Simulation summary

With r2SCAN meta-GGA, we obtain for the (110) face of TiCoBi [F-43m] an adsorption energy of intact NH3 (r²SCAN) of -1.16 eV.

With r2SCAN meta-GGA, we obtain for Gd12Ta3AsO28 [C2/m] an incompressibility of 141 GPa.

Calculations on ordered RbTe0.5S0.5 [Pnma] with r²SCAN+rVV10 yield an incompressibility of 17 GPa.

Calculations on the (10-17) face of YSb3Te6 [R3m] with r2SCAN meta-GGA yield an E_surf of 0.3 J/m².

Calculations on the (10-12) face of NiAuIn [P63/mmc] with r2SCAN meta-GGA yield an adsorption energy of intact H2O (r²SCAN) of -0.52 eV.

Calculations on the (10-14) face of ScCrC2 [P63/mmc] with r2SCAN meta-GGA yield an E_surf of 2.2 J/m².

With r2SCAN meta-GGA, we obtain for the (311) face of spinel CdRh2O4 an E_surf of 1.7 J/m².

Calculations on BaGeSi [P213] with r2SCAN meta-GGA yield a net spin moment of 0.0 μB per atom.

With a fit to the RPA's screening (on r²SCAN's bands), we obtain for Rb2In2B2P4O16(OH)2 [P-1] a screening wavenumber of 1.41 Å⁻¹.

With r2SCAN meta-GGA, we obtain for the (10-10) face of Hf3SiC2 [P63/mmc] an E_surf of 2.1 J/m².

Calculations on ordered CdSe0.5S0.5 [P3m1] with derived from HSE06, and from the study of doping limits (r²SCAN+rVV10, against HSE06's band edges) yield a width of the Fermi-level window between the doping limits of 2.75 eV.

With r²SCAN+rVV10, we obtain for the (010) face of AgZnGaSe3 [Cm] an E_surf of 0.4 J/m².

Calculations on the point defect Na_i in Ca6Sn2O [Fm-3m] with a hydrogen-like model (on r²SCAN's band mass) (remark: a hydrogen-like estimate) yield a depth of the donor charge transition level from the CBM of 0.00 eV and a trap depth of the deepest defect level, relative to the nearest band edge of 0.00 eV.

With HSE06 hybrid DFT, we obtain for Mg16Nb31VO96 [P1] a theoretical band-gap energy (incl. SOC) of 4.18 eV.

Calculations on the (101) face of CuZn2AlS4 [I-42m] with RPBE yield a RPBE adsorption energy of H of 1.12 eV.

With r²SCAN+rVV10, we obtain for rock-salt TiN [Fm-3m] a shear modulus of 206 GPa and a Young's modulus of 504 GPa. In experiments on it, the shear modulus is 176.2 GPa and the Young's modulus is 350 GPa.